First-principles data

Calculations on a free-standing 2D crystal of rhombohedral MgI₂ (magnesium iodide) in R3̄m (number of layers: 1) with optB86b-vdW yield an electron affinity (EA) of 2.85 eV. With PET-MAD-S 1.6 (machine-learned potential), we obtain for orthorhombic AlNb₈ in Fmmm a bulk modulus B of 131 GPa. With PET-OMAD-S (machine-learned potential), we obtain for hexagonal AlN₂RuTi₄ in P6̄m2 a lowest optical phonon frequency at Γ (imaginary shown as negative) of 68.57 cm⁻¹. With HSE06, we obtain for a (100)-oriented surface of tetragonal AgGe₂Hf in P4/nmm (t_film = 5.8 Å) a work function of 4.38 eV. With PBEsol, we obtain for the (010) surface of GdTaO4 in P2/c (10.9 Å film) an electron affinity (EA) of 4.09 eV. With HSE06, we obtain for a (001)-oriented surface of monoclinic CoV₁₀ in C2/m (t_film = 11.1 Å) (remark: doubtful: it includes the strain energy of another functional's geometry) a surface energy σ of 3.24 J m-2. With DD-RSH-CAM, we obtain for triclinic Au₄In₄Se₅Te₃ in P1 a theoretical band gap of 2.34 eV. Calculations on an aluminum dopant on a germanium site in tetragonal BeGeHgSe₄ in I4̄ (1/5 substitution) with MS-B86bl (remark: doubtful: it includes the strain energy of another functional's geometry) yield a substitution energy E_sub of -0.50 eV. With PBEsol+SOC, we obtain for a titanium dopant on an indium site in tetragonal AlInMgTe₄ in I4̄ (1/5 substitution) a total spin moment ms of the cell of 1.003 μB, a largest local spin magnetic moment μ_spin of 0.852 μB and a maximum on-site orbital magnetic moment (absolute value) of 0.025 μB. With PBEsol, we obtain for a neutral Pd vacancy in ScPdZn4 in F-43m (24-atom cell, from the pure elements) (remark: doubtful) a formation energy of 2.17 eV. Calculations on monoclinic AlGaIn₂Te₄ in C2 with HSE06 yield a theoretical band gap of 1.01 eV. With HSE06, we obtain for a barium dopant on a strontium site (12-fold site) in orthorhombic Mg₅Si₃Sr₂ in Cmm2 (1/6 substitution) a mean density of states in a window of roughly ±0.4 eV centred on EF of 0.208 states/eV per atom.